First-principles data

compound & space group & system & functional & remark & result \\
\hline
Ga$_7$Sb$_5$As$_2$ & R3m, #160 & at 2 GPa & DFT (r2SCAN) & - & volume change -3.204 % \\
Rb$_2$K$_2$Sr$_3$CaSb$_4$ & Fmm2, #42 & - & PET-OMat-S (machine-learned potential) & - & average volume per atom 44.6 Å³/atom \\
Rh$_2$CuNi$_3$ & Cmmm, #65 & - & DFT (PBEsol) & - & lowest optical-branch frequency at the BZ center (negative for an imaginary mode) -76.36 cm-1 \\
MoRuIrO$_6$ & P3m1, #156 & -0.5% biaxial strain in the (0001) plane & HSE12s & - & D(E) averaged from about 0.2 eV below to about 0.2 eV above E$_F$ 0.169 states/eV per atom; degree of spin polarisation around E$_F$ 24.07 %; largest single-site spin moment (m$_{max}$) 1.417 μB; ΔE vs. the undeformed cell 2.859 meV per atom; avg. in-plane stress (+ = tension) -3.326 GPa \\
Ba$_2$ScAuO$_6$ & Fm$\bar{3}$m, #225 & - & MACE-MPA-0 (machine-learned potential) & - & polycrystalline shear modulus in the Voigt-Reuss-Hill approximation 70.04 GPa; E$_{VRH}$ 179.0 GPa; elastic constant C$_{11}$ 235.9 GPa; elastic constant C$_{12}$ 83.46 GPa; elastic constant C$_{44}$ 66.18 GPa; Poisson's ratio (Hill) 0.278 \\
NbMo & C2/m, #12 & - & DFT (PBEsol) & without LO-TO splitting & highest optical phonon frequency at Γ 255 cm-1 \\
AuPd$_2$In & P4/mmm, #123 & - & LAK & doubtful: it includes the strain energy of another functional's geometry & E$_{form}$ -0.40 eV per atom \\
Nb$_6$PtGa & Pm$\bar{3}$, #200 & - & PET-OMat-S (machine-learned potential) & - & average volume per atom 17.6 Å³/atom \\
TiV2CN2 & P3m1 & on the lattice of TiW2CN2 & r2SCAN+rVV10 & - & magnetization M 0.30 μB per atom \\
Co$_2$AlSi$_2$ & P$\bar{3}$m1, #164 & +2% biaxial strain in the (0001) plane & MS-PBEl & - & calculated electronic band gap 0.00 eV \\
YCoAl$_5$ & P4/mmm, #123 & - & MACE-MPA-0 (machine-learned potential) & - & lowest optical-branch frequency at the BZ center (negative for an imaginary mode) 150.6 cm-1 \\
NaKSeS & P3m1, #156 & - & DFT (PBEsol) & without LO-TO splitting & highest optical phonon frequency at Γ 288 cm-1 \\